Simulation summary

* Hf₂Nb₃WN₆ in No. 156, W_{Hf}[0] defect (site 1 of 2), 48-atom cell, from the pure elements: r²SCAN+D3(BJ) (remark: doubtful: it includes the strain energy of another functional's geometry) defect formation enthalpy ΔHf 2.96 eV